First-principles data

## AgPdSc (P6₃/mmc)
PBEsol results
energy of formation: -0.59 eV per atom

## In3Al2As5 (R3m), at 3 GPa
r2SCANh results
calculated band gap: 1.43 eV

## InAsO₄ (I4₁/a)
PBEsol results
remark: doubtful
hole mass (harmonic mean over directions): 2.834 m_e

## Ag₂GeTe₂S (Cmc2₁), at 3 GPa
r²SCAN results
remark: without LO-TO splitting
top optical phonon: 338 cm⁻¹

## ordered PbS₀.₈Te₀.₂ (R3̄m), +2% biaxial strain in the (11-20) plane, other dimensions held
PET-OMat-S (machine-learned potential) results
energy relative to the unstrained cell: 7.623 meV/atom
mean in-plane stress, positive in tension: 2.050 GPa

## Ga₂In₃N₄As (R3m), +0.75% uniaxial strain along [0001]
HSE06 results
calculated band gap: 0.00 eV

## HfTaWMo (Pmmm)
PET-MAD-S 1.6 (machine-learned potential) results
remark: without LO-TO splitting
top optical phonon: 207 cm⁻¹

## AlGa₂Y₄ (R3̄m)
SevenNet-0 (machine-learned potential) results
volume: 26.4 Å³ per atom

## Ga₆InP₇ (R3m), at 6 GPa
PBEsol results
calculated smallest direct gap: 1.232 eV

## ordered Sr₀.₅Ca₀.₅BiO₃ (R3)
revPBE0 results
calculated band gap: 4.13 eV

## Ag₂AsS₃ (Imm2), -1.5% biaxial strain in the (100) plane
r²SCAN results
remark: without LO-TO splitting
top optical phonon: 374 cm⁻¹

## Ti₃Ta₄ (P6/mmm)
HSE06 results
energy of formation: 0.16 eV per atom